Simulation summary

Formula & System & Method & Remark & Substitution energy E$_{sub}$ [eV] \\
\hline
4H(b)-tantalum(IV) selenide & Re on the Ta site (site 2 of 2), 1 out of 12 & DFT-r2SCAN & doubtful: it includes the strain energy of another functional's geometry & 1.20 \\